We ran DD-PBE0 on HSE06 geometries on the complex formed by a Mn atom occupying a Ga lattice site and an In atom occupying a Ga lattice site in wurtzite gallium(III) nitride in P6_3mc (charge -1, spin 5/2, about Cs symmetry, nucleus: Ga with 4 N at 1.89 to 1.96 Å, 3.24 Å from the atom with the most spin, mean of 2 alike) and found that its ⁶⁹Ga nuclear quadrupole coupling eQV_zz/h is -13.4 MHz and its spin density integrated over the atom's Voronoi cell is 0.011 electrons. We ran HSE06 on the complex formed by a Li atom occupying a Ga lattice site and a Cl atom occupying an O lattice site in β-gallium(III) oxide (charge 0, spin 1/2, on the Ga site with 4 O at a mean 1.84 Å and the O site with 3 Ga at a mean 1.91 Å, about C1 symmetry, nucleus: Ga with 4 O at 1.83 to 1.86 Å, 3.22 Å from the atom with the most spin) (remark: the sign means little, as η is near 1) and found that its ⁶⁹Ga nuclear quadrupole coupling eQV_zz/h is 16.3 MHz and its η_Q is 0.90.